At the LAK on r²SCAN geometries level, a Ga atom (bonded to 6 O; to 5 O without the defect; 2.70 Å from the defect) at an O vacancy holding two H (charge +2; as one H on metal and a hydroxyl; the missing O was bonded to 2 Ga and 1 Zn; nearest metals Ga at 1.7 Å, Zn at 2.0 Å, Ga at 2.5 Å, Zn at 2.9 Å and Ga at 3.1 Å) in amorphous ternary oxide containing gallium and zinc in a mole ratio of 2 to 1 (remark: such values missed their lab check; a learned potential made the glass; includes a lasting rearrangement of the glass) shows a C_Q (e²qQ/h) of ⁷¹Ga of -12.5 MHz.
According to rev-vdW-DF2, the band of the up-and-down vibration of H bonded to three Mo (mixed with the in-plane vibration of H bonded to three Mo; one mode per cell) at the reacting site before the step Me* + H* → CH4 (earlier: CH4 dissociates at a bond to H) on clean Mo(110) (A_cell = 1.1 nm²) (remark: such values missed their lab check in r2SCAN+rVV10) has a harm. freq. of 1126 cm^-1.
At the LDA level, layered hexagonal phase of ZnO with a manganese cation fraction of 33.3%, constrained to stay flat (unstressed, disorder represented by a single Zn32Mn16O48 quasirandom cell) (remark: not checked against measurements; an electronic state is unsure; a structure has almost no gap, so the k-mesh may be too coarse; sensitive to the k-mesh or electronic state) shows a total energy relative to the wurtzite structure of 90.8 meV per formula unit.
At the r²SCAN-D4/SMD//B3LYP-D4 level, the aqueous cleavage of the Ti-O bond of TiF3-OTi(OH)3 (a cluster model of TiO2) by OH⁻ (3 further explicit waters, etchant at 1 mol/L, hydrolysis) (remark: this method missed its lab check; rough, as its top isn't a saddle; the metal has fewer neighbors than in many solids, so may react far more easily than its film; the metal may hold too few waters; ωB97M-V's barriers on metals are below measured ones; forms with a further bridge, which can be much lower, were left out) shows a Gibbs energy of activation at 25 °C taken as the largest increase from the reactants or any preceding minimum of 30.4 kJ mol⁻¹ and a log10 of the Eyring rate constant per bond (s⁻¹) at 25 °C and 1 M etchant of 7.5.
According to r²SCAN, an O atom (bonded to 1 In and 2 Ga; 3.72 Å from the defect) at an O vacancy (charge 0; the missing O was bonded to 1 In and 3 Ga; nearest metals Ga at 1.5 Å, Ga at 2.0 Å, Ga at 2.4 Å, In at 2.5 Å and Ga at 3.2 Å) in amorphous In-Ga-Zn oxide (In:Ga:Zn = 1:4:1) (remark: such values missed their lab check; a learned potential made the glass) has a ¹⁷O quadrupolar coupling constant C_Q of -6.13 MHz and an electric-field-gradient (EFG) asymmetry η of 0.85.
At the r²SCAN level, vacancy-compensated Zn-doped Pca2₁ ZrO2, Zn on 3.12% of cation sites and vacancies on 1.56% of O sites ((001)-oriented film, ε = +2% (biaxial), one Zr31ZnO63 special quasirandom structure, monodomain, x1 along the long cell axis, x3 along P referenced to fluorite) (remark: not checked against measurements) shows an elastic modulus C44 of 72 GPa, an elastic modulus C55 of 51 GPa and an elastic modulus C66 of 83 GPa.
At the PBEsol level, polar orthorhombic (Pca21) HfO2 with La on 3.12% of the cation sites and V on 3.12% of the cation sites (stress-free, one quasi-random Hf30LaVO64 cell, uniform polarization reversal with oxygen crossing the cation planes, through Pbcm) (remark: the same calculation in r2SCAN+rVV10 missed its lab check; real films switch at far lower fields) shows an Ec (intrinsic, max. path slope, forward) of 17.0 MV/cm and an intrinsic coercive field from the maximum slope of the switching path, backward of 15.5 MV/cm.
At the HSE06 level, a substitutional boron dopant paired with a substitutional nitrogen dopant in diamond-cubic Ge (net magnetization 2 μB (q = -2), 1 μB (q = -3)) (remark: one charge is never the lowest (negative U); the spin is unsure; it has rearranged away from the named sites; the pair isn't bound at some charges) shows a (2-/3-) charge transition level above the VBM of 0.65 eV and a (2-/3-) charge transition level below the CBM of 0.15 eV.
At the ωB97M-V/C-PCM//B3LYP-D4 level, aqueous Ge–N bond cleavage by H2O2 (O–O bond intact) in the GeF3-NHGe(OH)3 cluster model of an oxidized germanium nitride surface (1 M etchant, 3 more waters treated explicitly, associative channel) (remark: this method missed its lab check; rough, as its top isn't a saddle) shows a Gibbs free energy barrier at 25 °C (largest rise from the reactants or any preceding minimum, including off-path minima) of 51.1 kJ mol⁻¹ and a log10 of the Eyring rate constant per bond (s⁻¹) at 25 °C and 1 M etchant of 3.8.
According to r²SCAN+rVV10, a substrate-free HfO2 film 6 cation layers thick, cut parallel to the (001) plane of the monoclinic P21/c crystal (1 Zr_Hf in a bare 2×1 cell of 53 Å², dopants in the first subsurface cation layer) (remark: not checked against measurements) has an average bond-vector distortion on doping, cation layer 1 counted from the dopant side of 0.01 Å, an average bond-vector distortion on doping, cation layer 2 counted from the dopant side of 0.01 Å, an average bond-vector distortion on doping, cation layer 3 counted from the dopant side of 0.01 Å, an average bond-vector distortion on doping, cation layer 4 counted from the dopant side of 0.00 Å, an average bond-vector distortion on doping, cation layer 5 counted from the dopant side of 0.00 Å and an average bond-vector distortion on doping, cation layer 6 counted from the dopant side of 0.00 Å.
According to rev-vdW-DF2, the band of the symmetric N-C stretch of CH3 bonded to N (one mode per cell) at the reacting site after the step SiMe3(NMe2) → SiMe3* + NMe2* on adsorbate-free hexagonal La2O3(0001) (A_cell = 1.2 nm²) (remark: not checked against measurements; the product may have lower forms) has an infrared intensity per cell for polarization perpendicular to the surface of 35 km/mol.
According to r²SCAN+rVV10//rev-vdW-DF2, CC(O)CC(O)O adsorbed on Ir(100) (remark: the same calculation in rev-vdW-DF2 missed its lab check) has a formation energy referenced to gas-phase CH4, H2O and H2 of 6.24 eV.
According to r²SCAN ΔSCF on r²SCAN+rVV10 geometries, a surface O atom (bonded to Si, and to Hf of the adsorbate; 0.7 Å below the adsorbate-free surface's top heavy atom) beside reacted Hf(OiPr)4 (split into C9H21HfO3 (on O) and C3H7O (on Si)) on amorphous SiO2 with a surface OH density of 4.1 nm⁻² (areal coverage of 0.34 per square nanometer) (remark: its lab check passed, but had no case like this; one small patch, and a learned potential made the glass; the surface is metastable, as it has a lower form; other products may be lower) has an O 1s core-level binding energy (CLBE, from the surface's pre-adsorption vacuum level, aligned to one measured peak) of 536.11 eV, an O 1s relative binding energy (substrate line set to zero) of -2.09 eV, an initial-state O 1s chemical shift referenced to the substrate signal of -1.58 eV and a final-state contribution to the O 1s core-level shift relative to the substrate peak of -0.51 eV.
According to PBE0-D3(BJ) on r²SCAN+rVV10 geometries, the reaction Si-C + H2S → Si-SH + H-C of one molecule with one Si-C bond in hydrogenated amorphous silicon carbide (SiC:H) with 42% H (modelled as Si40C44H60) (at one 1.88 Å bond picked as typical, with the attacked Si bonded to 4 C, and the leaving C to 2 H and 2 Si at angles of 107°, 108° and 111° to the bond) (remark: the same calculation in r2SCAN+rVV10 missed its lab check on reaction energies; the glass is a bond-switching model) has an E(product) − E(empty glass) − E(free molecule) of 1.45 eV.
According to HSE06, substitutional titanium on the hafnium site in HfO2 (hafnium oxide) (Pca21) (charge +2, spin 1, about C1 symmetry, nucleus: O with 3 Hf at 2.02 to 2.22 Å, 2.66 Å from the atom with the most spin) (remark: a lower, rearranged state exists; the electron may be partly the host's own) has a ¹⁷O A_iso of -4.84 MHz, an axial component of the ¹⁷O hyperfine tensor, (A∥ − A_iso)/2 of -4.66 MHz, a ¹⁷O quadrupole coupling constant of 2.03 MHz, an EFG asymmetry (Vxx − Vyy)/Vzz of 0.52, a N↑ − N↓ in the atom's Voronoi cell of 0.058 electrons and a s-projected spin magnetization within the atom's PAW sphere of 0.002 electrons.
At the RPBE on r²SCAN geometries level, substitutional chromium on the tungsten site in WN (tungsten nitride) (Pm-3m) (chemical potentials bounded by the elemental phases or spontaneous vacancy formation, competing compounds not considered) (remark: not checked against measurements) shows a dissolution energy of Cr from bulk Cr (W-rich) of 0.45 eV and a dissolution energy of Cr from bulk Cr (N-rich) of -0.02 eV.
At the r²SCAN+rVV10 level, the band of the bend of SiH bonded to three Si (4 modes per cell) at the reacting site after the step Ga(CH3)3(g) → Ga(CH3)2* + CH3* (at two bonded surface atoms (bare Si and bare Si)) on otherwise H-terminated Si(110) (A_cell = 1.3 nm²) (remark: the product may have lower forms) shows an intensity-weighted ⟨ν̃_harm⟩ of 624 cm^-1 and a harmonic wavenumber after deuteration (H → D) of 471 cm^-1.
At the optB88-vdW//rev-vdW-DF2 level, the elementary step Ru(dmpd)2* → Ru(CH3C(CH)CHC(CH2)CH3)(dmpd)* + H* on NH-precovered Ru(10-15) (5.9 NH/nm²) (1.69 nm² cell, dmpd: 2,4-dimethylpentadienyl) (remark: the same calculation in rev-vdW-DF2 missed its lab check on clean surfaces' barriers; the layer rearranges into a higher form than its reference, and a lower one may exist; the search may have missed a lower arrangement of the layer) shows an activation energy (Ea) relative to the adsorbed reactant state of 0.40 eV and a transition-state energy relative to the gas-phase reactant of -1.32 eV.
According to binary-encounter-Bethe (BEB) theory on G0W0 levels//ωB97X-D3(BJ), gaseous In(vinyl)2 (name: divinylindium) (remark: not checked against measurements) has a total cross section for ionization by electron impact at 8 eV of 0.132 Å², a total cross section for ionization by electron impact at 10 eV of 0.556 Å², a total cross section for ionization by electron impact at 12 eV of 1.68 Å², a total cross section for ionization by electron impact at 15 eV of 3.59 Å², a total cross section for ionization by electron impact at 20 eV of 6.86 Å² and a total cross section for ionization by electron impact at 30 eV of 11.4 Å².
At the DD-PBE0 on HSE06 geometries level, a substitutional magnesium dopant paired with a substitutional nitrogen dopant in C (Fd-3m) (q = +1, S = 1, approx. C3v) (remark: such values missed their lab check; not corrected for spin contamination) shows an electron spin dipole-dipole part of the fine-structure parameter D of 2150 MHz and a magnitude of the zero-field splitting parameter E (spin-spin contribution only) of 0.00 MHz.
At the optB88-vdW//rev-vdW-DF2 level, SiH2I2* → SiH2I* + I* on the Si-terminated Mo3Si(110) surface with 3.7 N(CH3)2/nm² preadsorbed (lateral cell area: 1.35 nm²) (remark: the same calculation in rev-vdW-DF2 missed its lab check on clean surfaces' barriers; the layer rearranges into a higher form than its reference, and a lower one may exist; the search may have missed a lower arrangement of the layer; any barrier to entering the layer is left out) shows a transition-state energy relative to the gas-phase reactant of -1.17 eV.
According to r²SCAN, substitutional O on the S site at a perfect screw dislocation in ZnS (zinc sulfide) (F-43m) (Burgers vector 1/2⟨110⟩, line along ⟨110⟩, core structure: shuffle set, in the middle of a six-membered ring, one defect per 15.2 Å of line) (remark: this method missed its lab check in Si; the core shifts or is rebuilt, so it depends on the defects' spacing) has a binding energy to the dislocation (positive = attractive) at a Fermi level 0.12 eV above the VBM of 0.54 eV and a binding energy to the dislocation (positive = attractive) at a Fermi level 2.52 eV above the VBM of 0.77 eV.
At the r²SCAN level, Al on Ti's site next to interstitial H in tetragonal SrTiO3 (I4/mcm) (charge 0, C1 but nearly Cs symmetry, atom: the defect's Al, with 6 O and 1 H as neighbours) (remark: the perfect host has unstable modes in r2SCAN) shows a highest single-atom vibrational wavenumber with all other atoms frozen of 459 cm^-1, an Einstein-oscillator wavenumber ν̃_E for one atom vibrating along its second-stiffest axis in an otherwise rigid lattice of 402 cm^-1 and a ν̃_E (softest axis, all other atoms fixed) of 387 cm^-1.
At the rev-vdW-DF2 level, Al(CH2CHCH2)Cl2* on Al-terminated NiAl(100) shows an adsorption-induced change in zero-point energy of -0.02 eV, a net Bader charge of the adsorbate of -2.62 e, a ΔΦ_ads at an area of 1.0 nm² per adsorbate of 0.50 eV and a top harmonic vibrational frequency of the adsorbed species of 2943 cm^-1.
According to r²SCAN, Ni substituting for Al at the Σ5 (310)[001] symmetric tilt grain boundary in CsCl-type RhAl (substituting for Al 1.3 Å from the boundary plane, one solute atom per 0.84 nm²) (remark: not checked against measurements) has an E_seg vs. substitutional solute in bulk RhAl (E_seg < 0: segregation favored) of -0.35 eV.
According to harmonic transition-state theory on r²SCAN+rVV10//rev-vdW-DF2, the reaction Si(CH3)2(N(C(CH3)(NCH3))(CH3))* → Si(CH3)(N(C(CH3)(NCH3))(CH3))* + CH3* on Co(0001) (remark: the same calculation in rev-vdW-DF2 missed its lab check on barriers) has a log10 k_fwd (s⁻¹) at 200 °C of 5.4, a log10 k_fwd (s⁻¹) at 300 °C of 6.6, a log10 k_fwd (s⁻¹) at 400 °C of 7.5 and a log10 of the reverse rate constant in s⁻¹ at 300 °C, per site at unit coverages of 6.5.
According to r²SCAN with half a core hole, an O atom (neighbours Zn at 1.91 Å (which has 4 O), Zn at 1.94 Å (4 O), In at 2.01 Å (5 O); 3.25 Å from the defect) at an O vacancy (charge +2; the missing O was bonded to 1 In, 1 Ga and 1 Zn; nearest metals Zn at 2.2 Å, In at 2.2 Å, Ga at 2.3 Å, Zn at 3.3 Å and In at 3.4 Å) in amorphous In-Ga-Zn oxide (In:Ga:Zn = 4:2:3) (1 eV broadening, energy scale calibrated to ZnO's measured peak) (remark: such values missed their lab check; a learned potential made the glass) has an O K-edge absorption onset at a cross section of 0.25 Mb of 530.97 eV, an O K-edge absorption centroid position in the 528–548 eV window of 538.55 eV, an energy of the 1st of 3 peaks in the oxygen K-edge X-ray absorption spectrum of 534.2 eV, an O K-edge XAS peak position (peak 2 of 3) of 537.4 eV and an energy of the 3rd of 3 peaks in the O K-edge XAS spectrum of 539.5 eV.
According to TASK, Hf_Al near the a-HfO2/a-Al2O3 interface (5-coordinated site (all O) in amorphous Al2O3, 2.1 Å away from interface 1) (remark: one site in one model; shallow levels aren't counted) has an energetically favored charge state with the Fermi level at the top of the valence band of amorphous HfO2 of 1 e and a stable charge state at the CBM of amorphous HfO2 of 0.00 e.
At the r²SCAN level, a free-standing [110] NW (diameter 1.28 nm) of Al-Hf compound Al3Hf (I4/mmm) (D0₂₂ structure, 42 atoms per repeat, Al31Hf11, 300 K, current along the wire axis) (remark: not checked against measurements) shows a ballistic conductance Gb with EF shifted by -0.2 eV of 5.67 G₀, a ballistic conductance Gb with EF shifted by -0.1 eV of 5.20 G₀, a ballistic conductance Gb with EF shifted by +0.1 eV of 6.08 G₀ and a ballistic conductance Gb with EF shifted by +0.2 eV of 6.89 G₀.
At the RPBE//rev-vdW-DF2 level, CH2CHCH2-precovered Rh(111) (3.0 CH2CHCH2 per nm²) with adsorbed HCOOH (lateral cell area: 1.01 nm²) (remark: the same calculation in rev-vdW-DF2 missed its lab check on clean surfaces) shows a chemisorption or physisorption energy (negative if bound) of 0.36 eV.
According to G0W0@ωB97X-D3(BJ)//ωB97X-D3(BJ), gaseous InEt3 (name: triethylindium) (remark: not checked against measurements) has a binding energy of the occupied level numbered 2 from the HOMO, degenerate sets counted once of 11.8 eV, a binding energy of the occupied level numbered 3 from the HOMO, degenerate sets counted once of 12.2 eV, a binding energy of the occupied level numbered 4 from the HOMO, degenerate sets counted once of 12.7 eV, a binding energy of the occupied level numbered 5 from the HOMO, degenerate sets counted once of 14.3 eV, a binding energy of the occupied level numbered 6 from the HOMO, degenerate sets counted once of 14.7 eV and a binding energy of the occupied level numbered 7 from the HOMO, degenerate sets counted once of 15.0 eV.
According to HSE06, substitutional silicon on the arsenic site paired with the arsenic vacancy in zincblende GaAs (M_tot = 1 μ_B at q = -1, M_tot = 0 μ_B at q = -2, metastable state at q = -1) (remark: one charge is never the lowest (negative U); the pair isn't bound at some charges) has a (-/2-) charge transition level above the VBM of 0.94 eV and a (-/2-) charge transition level below the CBM of 0.41 eV.